Calculated properties

Formula; System; Theory; Zero-point vibrational contribution to the activation energy out of the adsorbed precursor state [eV]; Zero-point energy correction to the transition-state energy relative to the separated reactants [eV]; Change in the pre-reaction adsorption energy on including ZPE [eV]; Difference in zero-point energy between the separated products and the separated reactants (products minus reactants) [eV]
F-passivated Si(001)-(2×1); "reaction H2(g) + F* → H* + HF(g) (exchange with a surface group; the two bonds swap partners) at a surface Si atom, 2.36 nm² slab cell"; r2SCAN+rVV10; 0.01; 0.08; 0.07; 0.12